DFT results

According to rev-vdW-DF2, fluorine transfer to the surface (WF6* → WF5* + F*) on tetragonal WSi2(112) with Si termination and an initial Si adatom density of 14.5 nm⁻² (1.24 nm² cell) (remark: this method missed its lab check on clean surfaces' barriers; an adsorbed state may be short-lived; the search may have missed a lower arrangement of the layer; the saddle is mainly another motion than the bond's breaking) has an activation barrier from the adsorbed reactant of 0.14 eV.